Computed values

When SnZnCaO₄ in Imma is calculated with r²SCAN, the average QTAIM charge of Ca is 1.58 e, the average QTAIM charge of Zn is 1.34 e, the average QTAIM charge of Sn is 2.52 e and the average QTAIM charge of O is -1.36 e.
When SnNi₂Pr₂ in Immm is calculated with r²SCAN, the EFG tensor eigenvalue Vzz for Ni is 5.35 ×10²¹ V/m², the η of the EFG at Ni is 0.53, the magnitude of the Ni quadrupole coupling constant is 21.0 MHz, the max. NQR freq. (Ni) is 11.0 MHz, the EFG tensor eigenvalue Vzz for Sn is -3.70 ×10²¹ V/m² and the η of the EFG at Sn is 0.46.